| compound | case | theory | Sb-N distance (breaking bond) [angstrom] | MBO(Sb–N) for the breaking bond | H-O distance (breaking bond) [angstrom] | MBO(H–O) for the breaking bond | forming Sb–O bond length [angstrom] | MBO of the forming Sb–O bond |
|---|---|---|---|---|---|---|---|---|
| transition state of the gas-phase protolysis Sb(N(CH3)2)3 + CH3OH → Sb(N(CH3)2)2(CH3O) + HN(CH3)2 | singlet path | ωB97X-D3(BJ) | 2.17 | 0.65 | 1.28 | 0.44 | 2.47 | 0.33 |